DFT results

Within AM05, VPd3 (space group Pm-3m) (+1% biaxial strain in the (001) plane) is found to have a net magnetization of 0.31 μB per atom.
Within vdW-DF2, Ni5Ge (space group C2/m) (+2% biaxial strain in the (100) plane) is found to have a net magnetization of 0.12 μB per atom.
D019 Fe3Ga (spins up-up-down) was studied in PBEsol+SOC, where its net magnetization equals 0.25 μB per atom.
Within PBEsol+SOC, TiMoCo3Pt3 (space group P-4m2) is found to have a net magnetization of 0.35 μB per atom.